First-principles data

ScHfSi2 [Amm2] / r2SCAN / K_0: 132 GPa
ordered CdSe0.2S0.8 [I-4m2] / r2SCAN+rVV10 / K_0: 61 GPa
Al8As7N [F-43m] / r2SCAN+rVV10 / K_0: 83 GPa
zirconium tin sulfide ZrSn2S4 [Pbam] / r2SCAN+rVV10 / K_0: 22 GPa
bridgmanite (magnesium metasilicate) [Pnma] / r2SCAN / K_0: 257 GPa [experiment: bulk modulus = 247 GPa (perovskite, single crystal, K' assumed 4, DAC single-crystal XRD)]
ordered V3Sn0.75Si0.25 [Pmmm] / r2SCAN / K_0: 152 GPa
GaAlAsP [R3m] / r2SCAN+rVV10 / K_0: 84 GPa
Hf-Ni-Bi compound HfNiBi [F-43m] / r2SCAN / K_0: 117 GPa